DFT results

We ran DFT-r2SCAN on the HfSi₄C₅(100) surface [I-4] (film thickness 14.1 Å) and found that its mean distance to the nearest neighbour is 1.880 Å, its distance between the film's outermost nuclei is 13.21 Å and its shortest distance between two atoms is 1.768 Å.
We ran rev-vdW-DF2 on a 2D form of TaAsCl [R3m] (2-layer) and found that its cleavage energy is 0.5 J/m².
We ran PBE+D3(BJ) on a 2D form of MoSeTe [P-3m1] (3-layer) (remark: doubtful) and found that its ionization potential is 4.8 eV.
We ran SCAN on the (110) surface of NaLiSe [F-43m] (18.4 Å film) (remark: doubtful: it includes the strain energy of another functional's geometry) and found that its surface energy is 0.4 J/m².
When Fe₄SbAs₃S₄ [P1] is calculated with DFT-PBEsol, the energy of mixing from FeSbS and FeAsS in the P21/c structure is 20.28 meV/atom.
When the ordered ZnS₀.₂₅Se₀.₇₅(11-20) surface [R3m] (film thickness 9.8 Å) is calculated with SevenNet-l3i5+D3(BJ) (machine-learned potential), the surface energy is 0.6 J/m².
When In2Al2GaAs5 [C2] is calculated with DFT-PBEsol, the energy of formation is -0.3 eV per atom.
We ran LAK on the LiAlO₂(001) surface [P4₁2₁2] (film thickness 4.7 Å) and found that its electron affinity is 2.4 eV.
We ran PBE+D3(BJ) on a 2D form of Bi₂Sb₂SeS₃Te₂ [Pm] (1-layer) (remark: doubtful) and found that its hole mass (harmonic mean over directions) is 0.516 m_e.
When Br substituting for S in zinc-blende ZnS [F-43m] (1 in 16) is calculated with PET-OMAD-S (machine-learned potential), the substitution energy is 1.0 eV.
We ran DFT-PBE on the (11-20) surface of InGaAsBi [R3m] (11.0 Å film) and found that its electron affinity is 3.8 eV.
We ran DFT-PBE on the Ca₃In₂As₄(001) surface [Pnnm] (film thickness 8.7 Å) (remark: doubtful: it includes the strain energy of another functional's geometry) and found that its surface energy is 0.7 J/m².
We ran DFT-PBE on Ta₄Nb₂N₃ [Cm] (remark: doubtful: it includes the strain energy of another functional's geometry) and found that its energy of formation is -1.0 eV per atom.
When a neutral Si vacancy (next to 4 Mo, 5 Si and 1 W) in WMo2Si6 [C222] (36-atom cell, from the pure elements) is calculated with DFT-PBEsol, the defect formation energy is 1.6 eV.
When rock-salt YN [Fm-3m] is calculated with HSE06@PBE, the calculated band gap is 1.3 eV. Experimentally, it has a band gap of 1.5 eV.
We ran DFT-PBE on the ferroelectric LiNbO₃(11-20) surface (film thickness 10.4 Å) and found that its mean distance to the nearest neighbour is 1.882 Å, its distance between the film's outermost nuclei is 9.788 Å and its shortest distance between two atoms is 1.775 Å.